Computed values

Q: What does DFT (r2SCAN) give for Sb_Pt in diplatinum silicide (Pt₂Si) (I4/mmm) (1 in 16)?
A: The ΔE_sub is 3.79 eV.

Task: estimate the hybrid DFT (HSE06) result for Cd₄ZnHgS₃Te₃ (Cm).
Answer: mean bond length at the Hg site for 4-fold coordination 2.693 Å and mean bond length at the Zn site for 4-fold coordination 2.512 Å

Task: estimate the HISS result for Fe₅Al₄Si (P4/mmm) (remark: doubtful: the run may have ended in a false, metastable or unconverged electronic or spin state).
Answer: electronic density of states near the Fermi level (within about 0.2 eV) 0.197 states/eV per atom, spin polarisation near the Fermi level 16.25 % and largest local magnetic moment (spin contribution) 1.713 μB

Q: What does vdW-DF-C09 give for the (0001) face of Ti₆Al₂O (P3̄m1) (4.6 Å film)?
A: The work function φ is 4.14 eV.

Task: estimate the r2SCAN+D3(BJ)-ATM result for a 2D sheet of InGaS₂Se (Cmc2₁) (3 layers).
Answer: EA 4.58 eV

Task: estimate the DFT (PBEsol) result for Mo2SiGe3 (Cm).
Answer: K0 189 GPa

Q: What does r2SCAN+rVV10 give for Fe_Cd in alpha-cadmium diphosphide (1 in 8)?
A: The ΔE_sub is 0.90 eV.

Q: What does DFT (PBEsol) give for a (110) slab of Pd₂AuBi (about 9 Å thick, with Ag for the outermost Au)?
A: The work function φ is 4.54 eV.

Q: What does DFT (r2SCAN) give for the (100) face of CrFe₂Rh (I4/mmm) (7.2 Å film) (remark: doubtful)?
A: The electronic density of states near the Fermi level (within about 0.2 eV) is 0.816 states/eV per atom, the spin polarisation near the Fermi level is -25.89 % and the largest local magnetic moment (spin contribution) is 3.913 μB.

Task: estimate the r2SCAN+rVV10 result for Te_I (next to 2 Ca and 1 Sr) in a sheet of Sr₂CaI₆ (1 in 18).
Answer: EA 5.17 eV

Q: What does PET-OMat-S (machine-learned potential) give for Rb₂CuAuI₆ (I4/mmm)?
A: The mean atomic volume is 42.0 Å³ per atom.

Q: What does DFT (r2SCAN) give for the (100) face of PtGaSi (P4/nmm) (10.3 Å film)?
A: The avg. NN distance rNN is 2.471 Å, the vertical distance between the film's topmost and bottommost nuclei is 8.256 Å and the smallest interatomic separation is 2.374 Å.

Task: estimate the hybrid DFT (HSE06) result for Zr₃TiN₄ (C2/m).
Answer: electronic density of states near the Fermi level (within about 0.4 eV) 0.310 states/eV per atom

Q: What does hybrid DFT (HSE06) give for Ba2CaFeSe6 (C2/m)?
A: The largest local magnetic moment (spin contribution) is 3.484 μB.

Task: estimate the DFT (PBEsol) result for a neutral H interstitial in In5Ga3Te8 (I4/mmm) (32-atom cell, from the pure elements).
Answer: formation energy E_f 0.49 eV

Task: estimate the HISS result for the (100) surface of Sr2MnTeO6 (I4/m) (5.6 Å film) (remark: not the ground state).
Answer: ionization energy 6.59 eV

Q: What does TPSS give for the (100) face of Pb₂SnS₃ (Immm) (6.2 Å film) (remark: doubtful: it includes the strain energy of another functional's geometry)?
A: The E_surf is 0.52 J m⁻².

Task: estimate the HSE03 result for Ga_Si in Pt₂Co₂SiGe (P4mm) (1 in 4).
Answer: electronic density of states near the Fermi level (within about 0.4 eV) 0.214 states/eV per atom, spin polarisation near the Fermi level -34.03 %, total spin magnetic moment of the cell 8.832 μB and largest local magnetic moment (spin contribution) 1.656 μB

Q: What does r2SCAN+SOC give for v_Ba⁰ in Ba₂Sr₈Mg (P4/mmm) (33-atom cell)?
A: The electronic density of states near the Fermi level (within about 0.4 eV) is 1.413 states/eV per atom.

Q: What does DFT (r2SCAN) give for v_In⁰ in Y₄InSe₃ (I4/mmm) (32-atom cell, from the pure elements)?
A: The formation energy E_f is 2.05 eV.

Task: estimate the hybrid DFT (HSE06) result for Sn_Mg (site 2 of 3) in wadsleyite (magnesium orthosilicate) (1 in 16).
Answer: calculated largest eigenvalue gap in the neighborhood of the Fermi level 3.793 eV and calculated HOMO-LUMO energy gap ΔEHL 3.793 eV
In experiments on undoped Mg2SiO4 (forsterite, Pnma), the band gap is 7.8 eV.

Task: estimate the BEEF-vdW result for the (110) face of ZrIrNiAl (F4̄3m) (4.4 Å film).
Answer: electronic density of states near the Fermi level (within about 0.2 eV) 0.878 states/eV per atom

Q: What does r2SCAN+rVV10 give for Ni_Mn in MnFeSi₂ (Fm3̄m) (1 in 8)?
A: The electronic density of states near the Fermi level (within about 0.4 eV) is 0.577 states/eV per atom.

Task: estimate the hybrid DFT (HSE06) result for the (101) surface of WAl (P4/nmm) (11.3 Å film) (remark: doubtful: it includes the strain energy of another functional's geometry).
Answer: E_surf 2.97 J m⁻²

Q: What does r2SCAN+rVV10 give for Li₂VF₆ (P4₂/mnm)?
A: The calculated largest eigenvalue gap in the neighborhood of the Fermi level is 2.754 eV and the calculated HOMO-LUMO energy gap ΔEHL is 0.878 eV.

Task: estimate the PBEsol+SOC result for Mn₃PtNi₄ (Cmmm).
Answer: net spin moment 1.57 μ_B/atom

Q: What does hybrid DFT (HSE06) give for the (101̄0) face of TaPd₃ (P6₃/mmc) (14.2 Å film)?
A: The work function φ is 4.76 eV.

Task: estimate the DFT (PBEsol) result for Cs₂MgBr₄ (I4/mmm).
Answer: mean atomic volume 35.7 Å³ per atom

Task: estimate the DFT (LDA) result for a 2D sheet of CuClI (C2/m) (2 layers).
Answer: work function φ 5.94 eV

Task: estimate the DFT (r2SCAN) result for Cu₂GaAsSe₄ (I4̄2m).
Answer: lattice constant a 5.711 Å, length of lattice vector c 11.32 Å, crystal density 5.285 g cm⁻³, avg. NN distance rNN 2.437 Å and smallest interatomic separation 2.405 Å

Q: What does r2SCAN+D3(BJ) give for v_Se⁰ in Ta₄CuTe₄Se₄ (F4̄3m) (52-atom cell)?
A: The electronic density of states near the Fermi level (within about 0.4 eV) is 0.612 states/eV per atom.

Q: What does DFT (PBEsol) give for Si substituting for P in NiAs-type AlP (P63/mmc) (1 in 24)?
A: The electronic density of states near the Fermi level (within about 0.4 eV) is 0.223 states/eV per atom.